| Crystal | Case | Method | Remark | Net Ru growth per cycle (100 °C) [atoms/nm²] |
|---|---|---|---|---|
| thermal ALD of Ru on Ru(0001) using sequential pulses of Ru(acac)3, CH₃CH₂I and H₂ | doses: 10 Pa for 2 s then 100 Pa for 10 s then 100 Pa for 10 s, with 5 s purges, acac: acetylacetonate | a mean-field microkinetic model on rev-vdW-DF2 (worse than guessing on published processes) | this model missed its lab check; the model has no sink for the precursor's carbon, so any that stays limits growth; no growth of Ru, with solid C favoured; that may be false, as this functional puts deposition too far uphill; not yet steady | 0.0072 |